First-principles data

r²SCAN on HSE06 geometries run on monoclinic zirconium dioxide (space group P2_1/c), nitrogen-chlorine pair (N_O–Cl_O), charge +3, spin 1/2, on the O site with 3 Zr at a mean 2.09 Å and the O site with 3 Zr at a mean 2.09 Å, about C1 symmetry, nucleus: Cl with 4 Zr at 2.45 to 2.97 Å and 3 O at 2.62 to 2.80 Å, part of the defect, 2.99 Å from the atom with the most spin finished: quadrupole coupling eQVzz/h of ³⁵Cl = 14.1 MHz, net spin on the atom (in its Voronoi cell) = 0.006 electrons